[r²SCAN] Y3PdCd2 (space group P-3m1, #164): density of states within about 0.2 eV of the Fermi energy = 0.541 states/eV per atom
[PBEsol] Ca4TeSF4 (space group Cmmm), +1.2% uniaxial strain along [010]: median optical transition energy E_med = 5.660 eV, E_strain = 0.650 meV per atom, uniaxial stress σ (positive in tension) = 1.211 GPa
[r²SCAN] Ru3Pt (space group Imm2, #44), +3% shear strain between [100] and [010]: average distance from each atom to its closest neighbor = 2.628 Å, minimum distance from Ru to its nearest neighbors = 2.618 Å, longest Ru bond length in the first coordination shell = 2.735 Å
[HSE06] Mn3Cu2IrSi6 (space group C2/m, #12): ΔHf = 0.30 eV atom⁻¹